Formula & System & Method & Remark & Estimated asymptotic outward kinetic energy of Br for an initial recoil energy of 6.397 eV [eV] \\
\hline
β-Si3N4(0001) with 6.0 NH2 and 6.0 NH per nm², then modified (NH2 replaced by Br: 0.7 per nm²) & recoil ejection of Br from the surface, kick along the outward normal to the Br atom, which has 1 Br-Si bond to the surface and lies 0.28 Å below the highest atom, 1.50 nm² cell at 0 K & r²SCAN molecular dynamics & not checked against measurements & 0.62 \\